Relaxed structures from a DFT study of Al on Ge's site next to interstitial H in Ge (Fd-3m)

They can include metastable forms and reference structures, such as a clean host or a free molecule. Learned potentials proposed many of the starting structures, and made any amorphous part.

A periodic cell (AlGe255H), relaxed in HSE06:
257
Lattice="-11.372 11.372 11.372 11.372 -11.372 11.372 11.372 11.372 -11.372" pbc="T T T"
Ge 12.789 9.952 -9.953
Ge 11.37 11.371 -8.528
Ge 7.106 7.106 -7.108
Ge 9.948 9.951 -7.108
Ge 7.106 12.793 -7.107
Ge 5.685 8.526 -5.688
Ge 11.369 8.529 -5.685
Ge 8.529 11.371 -5.686
Ge 5.684 14.213 -5.685
Ge 14.19 5.758 -5.611
Ge 7.107 4.263 -4.264
Ge 9.948 7.105 -4.265
Ge 7.108 9.948 -4.267
Ge 4.264 12.792 -4.263
Ge 7.107 15.635 -4.265
Ge 2.843 2.842 -2.842
Ge 8.52 2.841 -2.835
Ge 14.215 2.843 -2.834
Ge 5.686 5.684 -2.844
Ge 11.369 5.684 -2.843
Ge 8.528 8.527 -2.843
Ge 5.686 11.367 -2.846
Ge 5.683 17.055 -2.844
Ge 1.422 1.421 -1.421
Ge 7.101 1.421 -1.416
Ge 12.79 1.418 -1.419
Ge 18.478 1.419 -1.418
Ge 4.264 4.264 -1.421
Ge 9.947 4.262 -1.42
Ge 15.637 4.266 -1.415
Ge 1.422 7.107 -1.421
Ge 7.107 7.105 -1.421
Ge 12.791 7.106 -1.419
Ge 4.263 9.925 -1.445
Ge 9.951 9.949 -1.422
Ge 1.421 12.793 -1.415
Ge 7.121 12.792 -1.438
Ge 4.261 15.634 -1.423
Ge 2.843 -0.001 0
Ge 8.527 0 0
Ge 14.214 -0.002 0.001
Ge 19.899 -0.001 0.002
Ge 0.009 2.841 0.011
Ge 5.682 2.843 0.003
Ge 11.37 2.842 0.001
Ge 17.058 2.841 0.004
Ge 2.843 5.686 0.001
Ge 8.529 5.684 0.001
Ge 14.213 5.686 0.004
Ge 0.001 8.529 0.002
Ge 5.687 8.527 -0.002
Ge 11.37 8.527 0.002
Ge 2.859 11.345 -0.026
Ge 8.529 11.369 -0.002
Ge 5.693 14.198 -0.023
Ge 2.825 17.066 -0.023
Ge 7.106 -1.421 1.421
Ge 12.793 -1.423 1.422
Ge 18.472 -1.417 1.423
Ge -1.423 1.421 1.423
Ge 4.262 1.421 1.423
Ge 9.949 1.421 1.422
Ge 15.633 1.421 1.423
Ge 1.426 4.266 1.427
Ge 7.106 4.264 1.422
Ge 12.793 4.261 1.423
Ge -1.421 7.107 1.424
Ge 4.264 7.108 1.421
Ge 9.955 7.101 1.423
Ge 7.12 9.937 1.423
Ge 1.42 9.954 1.421
Ge 4.304 12.748 1.375
Ge -1.418 12.792 1.421
Ge 9.952 12.79 1.419
Ge 7.113 15.617 1.41
Ge 1.376 15.676 1.375
Ge 4.244 18.485 1.41
Al 2.615 13.987 2.605
Ge 2.842 -2.835 2.845
Ge 8.547 -2.825 2.84
Ge 14.215 -2.844 2.843
Ge 19.891 -2.836 2.843
Ge 5.686 0.002 2.843
Ge 11.377 0.005 2.843
Ge 17.054 0.002 2.844
Ge -2.844 2.842 2.845
Ge 2.844 2.843 2.845
Ge 8.528 2.843 2.843
Ge 14.213 2.841 2.844
Ge 0 5.686 2.845
Ge 5.684 5.686 2.843
Ge 11.374 5.682 2.844
Ge 17.05 5.678 2.844
Ge 2.839 8.529 2.841
Ge 8.536 8.519 2.843
Ge 5.693 11.354 2.831
Ge 11.371 11.371 2.844
Ge -0.019 17.065 2.83
Ge -0.035 11.337 2.858
H 3.526 14.897 3.721
Ge 12.794 -4.265 4.265
Ge 7.136 -4.235 4.27
Ge 4.265 -1.417 4.267
Ge 9.96 -1.411 4.267
Ge 15.635 -1.422 4.265
Ge 1.422 1.421 4.263
Ge 7.107 1.422 4.265
Ge 12.794 1.423 4.267
Ge -1.422 4.264 4.265
Ge 4.262 4.265 4.263
Ge 9.949 4.264 4.265
Ge 15.632 4.26 4.267
Ge 1.42 7.108 4.266
Ge 7.106 7.107 4.264
Ge 12.793 7.106 4.265
Ge -1.451 9.921 4.266
Ge 9.95 9.948 4.264
Ge 4.261 9.95 4.263
Ge 1.37 12.743 4.289
Ge -4.264 12.792 4.266
Ge 7.112 12.786 4.253
Ge -1.422 15.633 4.263
Ge 1.413 18.484 4.253
Ge 4.495 15.867 4.507
Ge 8.539 -5.683 5.691
Ge 5.688 -2.833 5.691
Ge 11.375 -2.841 5.687
Ge 2.841 0.002 5.688
Ge 8.531 0.003 5.687
Ge 14.215 -0.001 5.687
Ge 0.003 2.843 5.683
Ge 5.68 2.843 5.681
Ge 11.371 2.843 5.687
Ge -2.845 5.684 5.687
Ge 2.842 5.686 5.686
Ge 8.526 5.686 5.684
Ge 14.213 5.685 5.687
Ge -5.689 8.527 5.687
Ge -0.004 8.526 5.688
Ge 5.682 8.529 5.684
Ge 11.371 8.529 5.686
Ge -2.846 11.369 5.688
Ge 2.826 11.357 5.689
Ge 8.528 11.37 5.687
Ge -5.686 14.214 5.686
Ge -0.016 14.198 5.689
Ge -2.844 17.055 5.684
Ge 5.758 14.191 5.761
Ge 12.794 -7.109 7.108
Ge 9.956 -4.26 7.112
Ge 15.636 -4.275 7.099
Ge 1.42 -1.42 7.109
Ge 7.112 -1.416 7.112
Ge 12.794 -1.421 7.109
Ge -1.416 1.421 7.101
Ge 4.263 1.423 7.108
Ge 9.95 1.422 7.109
Ge 1.421 4.264 7.107
Ge 7.097 4.265 7.099
Ge 12.791 4.264 7.109
Ge -1.423 7.104 7.109
Ge 4.263 7.107 7.108
Ge 9.948 7.108 7.105
Ge 15.634 7.107 7.107
Ge -4.268 9.949 7.109
Ge 1.422 9.939 7.12
Ge 7.104 9.948 7.107
Ge -7.108 12.793 7.107
Ge -1.434 12.794 7.12
Ge 4.248 12.786 7.113
Ge 1.413 15.621 7.113
Ge 7.152 -7.1 7.155
Ge 4.271 -4.22 7.155
Ge 5.69 -5.681 8.544
Ge 11.375 -5.688 8.532
Ge 14.214 -2.859 8.514
Ge 8.531 -2.841 8.533
Ge -0.001 0.001 8.529
Ge 5.684 0.003 8.532
Ge 11.373 0.001 8.532
Ge -2.835 2.841 8.519
Ge 2.842 2.844 8.53
Ge 8.512 2.842 8.514
Ge 14.211 2.84 8.529
Ge -0.001 5.684 8.53
Ge 5.684 5.686 8.528
Ge 11.367 5.687 8.526
Ge -2.845 8.528 8.53
Ge 2.84 8.52 8.537
Ge 8.527 8.529 8.529
Ge -5.688 11.371 8.53
Ge -0.003 11.369 8.529
Ge 5.683 11.369 8.529
Ge 8.556 -8.534 8.559
Ge 2.837 -2.815 8.559
Ge -1.422 4.262 9.949
Ge 9.925 4.263 9.927
Ge -4.267 7.105 9.949
Ge 12.791 7.122 9.934
Ge -7.11 9.951 9.949
Ge 9.966 -7.106 9.969
Ge 7.112 -4.26 9.96
Ge 4.266 -1.405 9.969
Ge 9.952 -1.42 9.953
Ge 1.421 1.422 9.951
Ge 7.106 1.422 9.951
Ge 4.264 4.264 9.951
Ge 1.42 7.101 9.956
Ge 7.104 7.108 9.951
Ge -1.423 9.949 9.952
Ge 4.262 9.948 9.952
Ge 9.948 9.951 9.95
Ge 11.345 2.86 11.346
Ge 8.531 -5.687 11.378
Ge 5.685 -2.84 11.378
Ge 2.841 0.01 11.383
Ge 8.529 0.002 11.374
Ge -0.001 2.843 11.372
Ge 5.686 2.844 11.373
Ge -2.844 5.685 11.37
Ge 2.842 5.683 11.375
Ge 8.526 5.687 11.37
Ge -5.688 8.528 11.37
Ge -0.001 8.527 11.372
Ge 5.684 8.529 11.373
Ge 11.369 8.529 11.37
Ge 7.107 -7.109 12.796
Ge 4.263 -4.265 12.796
Ge 1.421 -1.422 12.795
Ge 7.107 -1.421 12.796
Ge 4.265 1.426 12.799
Ge 1.421 4.262 12.795
Ge 7.108 4.264 12.793
Ge -1.421 7.106 12.793
Ge 4.264 7.106 12.794
Ge 9.937 7.121 12.795
Ge 8.51 -2.862 14.216
Ge 2.842 -2.843 14.217
Ge 5.686 0 14.217
Ge -2.835 2.842 14.217
Ge 2.842 2.844 14.217
Ge 8.529 2.84 14.213
Ge -5.633 5.739 14.18
Ge 0.001 5.687 14.215
Ge 5.686 5.685 14.215
Ge 7.095 -4.277 15.638
Ge 4.264 -1.422 15.637
Ge 1.421 1.422 15.635
Ge -1.417 4.265 15.639
Ge 4.265 4.262 15.635
Ge 2.843 0.003 17.055
Ge 0.001 2.841 17.06
Ge 2.843 5.68 17.053
Ge 1.421 -1.416 18.473
Ge -1.42 1.42 18.481
Ge 2.841 -2.835 19.891
Ge 0.001 -0.001 19.901

A periodic cell (AlGe255H), relaxed in r2SCAN:
257
Lattice="-11.3521 11.3521 11.3521 11.3521 -11.3521 11.3521 11.3521 11.3521 -11.3521" pbc="T T T"
Ge 12.767 9.935 -9.936
Ge 7.094 7.094 -7.096
Ge 9.93 9.933 -7.096
Ge 7.093 12.771 -7.095
Ge 11.349 8.513 -5.676
Ge 8.514 11.352 -5.677
Ge 5.674 14.189 -5.675
Ge 14.162 5.745 -5.607
Ge 7.094 4.256 -4.257
Ge 9.93 7.093 -4.259
Ge 7.095 9.931 -4.259
Ge 4.256 12.77 -4.256
Ge 7.094 15.608 -4.257
Ge 4.255 18.447 -4.257
Ge 2.838 2.837 -2.838
Ge 8.504 2.836 -2.83
Ge 14.19 2.838 -2.829
Ge 5.675 5.674 -2.839
Ge 11.349 5.674 -2.838
Ge 8.513 8.513 -2.839
Ge 5.677 11.349 -2.84
Ge 5.672 17.025 -2.838
Ge 1.419 1.419 -1.419
Ge 7.088 1.419 -1.414
Ge 12.767 1.415 -1.417
Ge 18.445 1.417 -1.417
Ge 4.256 4.257 -1.419
Ge 9.93 4.255 -1.418
Ge 15.61 4.258 -1.413
Ge 1.419 7.095 -1.418
Ge 7.095 7.092 -1.42
Ge 12.769 7.094 -1.417
Ge 4.256 9.907 -1.444
Ge 9.933 9.932 -1.42
Ge 1.417 12.77 -1.414
Ge 7.108 12.771 -1.433
Ge 4.254 15.606 -1.419
Ge 2.837 0 0
Ge 8.512 0 0
Ge 14.189 -0.001 0.001
Ge 19.864 -0.001 0.001
Ge 0.008 2.836 0.01
Ge 5.672 2.838 0.003
Ge 11.35 2.838 0.001
Ge 17.028 2.836 0.003
Ge 2.838 5.676 0
Ge 8.514 5.675 0
Ge 14.188 5.677 0.003
Ge 0.001 8.515 0.002
Ge 5.677 8.511 -0.002
Ge 11.35 8.513 0.001
Ge 2.854 11.323 -0.028
Ge 8.513 11.349 -0.002
Ge 5.681 14.173 -0.019
Ge 2.821 17.034 -0.019
Ge 7.093 -1.418 1.418
Ge 12.771 -1.42 1.42
Ge 18.44 -1.414 1.42
Ge -1.42 1.419 1.42
Ge 4.254 1.419 1.42
Ge 9.932 1.419 1.42
Ge 15.606 1.419 1.42
Ge 1.422 4.258 1.424
Ge 7.093 4.257 1.42
Ge 12.771 4.254 1.42
Ge -1.419 7.095 1.421
Ge 4.256 7.096 1.419
Ge 9.937 7.088 1.42
Ge 1.417 9.937 1.418
Ge 7.107 9.919 1.42
Ge 4.29 12.725 1.374
Ge -1.416 12.77 1.418
Ge 9.934 12.768 1.416
Ge 1.373 15.642 1.374
Ge 7.099 15.592 1.41
Ge 4.239 18.452 1.41
Al 2.609 13.962 2.608
Ge 2.838 -2.83 2.839
Ge 8.538 -2.813 2.834
Ge 14.19 -2.838 2.838
Ge 19.856 -2.831 2.837
Ge -0.002 0 2.839
Ge 5.676 0.002 2.837
Ge 11.359 0.008 2.837
Ge 17.024 0.003 2.839
Ge -2.839 2.837 2.84
Ge 2.838 2.838 2.839
Ge 8.513 2.839 2.838
Ge 14.189 2.838 2.839
Ge -0.001 5.676 2.84
Ge 5.674 5.676 2.837
Ge 11.354 5.672 2.839
Ge 17.021 5.669 2.839
Ge 2.834 8.514 2.836
Ge 8.521 8.504 2.837
Ge 5.681 11.334 2.823
Ge -0.019 17.033 2.823
Ge -0.031 11.321 2.855
H 3.573 14.926 3.615
Ge 7.099 12.762 4.242
Ge 1.409 18.452 4.242
Ge 12.772 -4.257 4.257
Ge 7.133 -4.218 4.263
Ge 4.258 -1.414 4.259
Ge 9.947 -1.405 4.26
Ge 15.608 -1.419 4.258
Ge 1.419 1.419 4.255
Ge 7.094 1.42 4.257
Ge 12.774 1.422 4.259
Ge -1.42 4.257 4.257
Ge 4.254 4.258 4.255
Ge 9.932 4.257 4.258
Ge 15.605 4.254 4.259
Ge 1.417 7.096 4.258
Ge 7.094 7.094 4.256
Ge 12.77 7.094 4.258
Ge -1.446 9.906 4.258
Ge 4.254 9.933 4.255
Ge 9.933 9.931 4.256
Ge 1.371 12.724 4.288
Ge -4.257 12.77 4.258
Ge -1.42 15.606 4.255
Ge 4.496 15.849 4.499
Ge 8.525 -5.672 5.681
Ge 5.679 -2.827 5.681
Ge 11.356 -2.836 5.676
Ge 17.027 -2.84 5.675
Ge 2.836 0.002 5.678
Ge 8.516 0.004 5.676
Ge 14.19 0 5.677
Ge 0.002 2.838 5.673
Ge 5.669 2.838 5.67
Ge 11.351 2.839 5.677
Ge -2.841 5.674 5.677
Ge 2.836 5.677 5.676
Ge 8.511 5.676 5.675
Ge 14.188 5.675 5.677
Ge -5.679 8.512 5.677
Ge -0.004 8.511 5.678
Ge 5.672 8.514 5.674
Ge 11.351 8.514 5.675
Ge -2.841 11.349 5.678
Ge 2.821 11.334 5.681
Ge 8.513 11.349 5.676
Ge -5.676 14.189 5.676
Ge -0.018 14.173 5.681
Ge 5.744 14.162 5.745
Ge -2.839 17.025 5.674
Ge 7.137 -7.089 7.138
Ge 12.772 -7.096 7.096
Ge 9.939 -4.252 7.1
Ge 15.609 -4.268 7.085
Ge 4.263 -4.215 7.138
Ge 1.417 -1.417 7.095
Ge 7.099 -1.412 7.1
Ge 12.772 -1.419 7.096
Ge -1.415 1.419 7.089
Ge 4.255 1.42 7.096
Ge 9.933 1.42 7.096
Ge 1.418 4.257 7.095
Ge 7.084 4.257 7.085
Ge 12.769 4.257 7.096
Ge -1.421 7.092 7.096
Ge 4.255 7.094 7.095
Ge 9.931 7.096 7.093
Ge -4.261 9.932 7.096
Ge 1.419 9.919 7.108
Ge 7.092 9.931 7.093
Ge -7.096 12.771 7.095
Ge -1.433 12.771 7.108
Ge 4.24 12.762 7.1
Ge 1.409 15.593 7.1
Ge 8.54 -8.519 8.542
Ge 5.68 -5.672 8.527
Ge 11.355 -5.677 8.517
Ge 14.189 -2.855 8.498
Ge 2.833 -2.811 8.542
Ge 8.516 -2.836 8.517
Ge -0.002 0.001 8.514
Ge 5.674 0.004 8.517
Ge 11.353 0.001 8.516
Ge -2.831 2.836 8.505
Ge 2.837 2.839 8.515
Ge 8.497 2.838 8.498
Ge 14.186 2.835 8.515
Ge -0.001 5.674 8.515
Ge 5.673 5.676 8.513
Ge 11.348 5.677 8.512
Ge -2.84 8.513 8.514
Ge 2.836 8.504 8.522
Ge 8.512 8.514 8.514
Ge -0.003 11.349 8.515
Ge 5.674 11.349 8.514
Ge -5.678 11.352 8.515
Ge 9.948 -7.093 9.949
Ge 7.099 -4.252 9.941
Ge 4.258 -1.404 9.949
Ge 9.934 -1.417 9.936
Ge 1.418 1.419 9.933
Ge 7.094 1.42 9.934
Ge -1.419 4.255 9.931
Ge 4.256 4.257 9.934
Ge 9.907 4.257 9.908
Ge -4.26 7.093 9.931
Ge 1.418 7.088 9.939
Ge 7.091 7.096 9.932
Ge 12.77 7.108 9.919
Ge -7.098 9.933 9.931
Ge -1.421 9.932 9.935
Ge 4.254 9.931 9.934
Ge 9.931 9.934 9.932
Ge 11.323 2.854 11.324
Ge -2.84 5.675 11.35
Ge 8.511 5.677 11.35
Ge -5.678 8.513 11.35
Ge 8.516 -5.677 11.357
Ge 5.675 -2.836 11.357
Ge 2.836 0.009 11.362
Ge 8.514 0.001 11.354
Ge -0.001 2.838 11.352
Ge 5.676 2.839 11.353
Ge 2.838 5.672 11.355
Ge 0 8.513 11.352
Ge 5.674 8.514 11.352
Ge 11.349 8.514 11.35
Ge 7.094 -7.096 12.773
Ge 4.255 -4.257 12.773
Ge 1.418 -1.42 12.772
Ge 7.094 -1.419 12.773
Ge 4.258 1.423 12.776
Ge 1.419 4.255 12.772
Ge 7.095 4.257 12.771
Ge -1.418 7.094 12.77
Ge 4.256 7.094 12.772
Ge 9.919 7.108 12.772
Ge 8.496 -2.855 14.191
Ge 2.837 -2.838 14.192
Ge -0.001 -0.001 14.191
Ge 5.676 0 14.192
Ge -2.83 2.838 14.191
Ge 2.838 2.838 14.191
Ge 8.513 2.835 14.188
Ge -5.612 5.74 14.161
Ge 0.001 5.677 14.189
Ge 5.676 5.675 14.189
Ge 7.084 -4.268 15.61
Ge 4.256 -1.419 15.609
Ge 1.419 1.419 15.607
Ge -1.414 4.258 15.611
Ge 4.258 4.254 15.607
Ge 2.838 0.003 17.025
Ge 0.001 2.836 17.03
Ge 2.838 5.67 17.022
Ge 1.418 -1.414 18.441
Ge -1.418 1.417 18.447
Ge 2.836 -2.83 19.857
Ge 0 -0.001 19.866
